First-principles data

We ran r²SCAN on a neutral Cr vacancy in inverse trirutile Cr2WO6 (P42/mnm) (36-atom cell) (remark: not the ground state) and found that its mean outward shift of the defect site's first shell of neighbours is 0.138 Å and its largest shift of a host atom is 0.261 Å.
We ran r²SCAN on a neutral hafnium monovacancy in hafnium iridium germanide (HfIrGe) (#62) (24 atoms per supercell) and found that its mean outward shift of the defect site's first shell of neighbours is -0.051 Å and its largest shift of a host atom is 0.294 Å.
When neutral vanadium on the germanium site in Sc2V2Ge2N (#139) (35 atoms per supercell) is calculated with r²SCAN (remark: doubtful), the mean outward shift of the defect site's first shell of neighbours is 0.015 Å and the largest shift of a host atom is 0.034 Å.
We ran r²SCAN on a neutral tantalum monovacancy in intermetallic Ta2NbIr (#131) (32 atoms per supercell) and found that its mean outward shift of the defect site's first shell of neighbours is -0.031 Å and its largest shift of a host atom is 0.200 Å.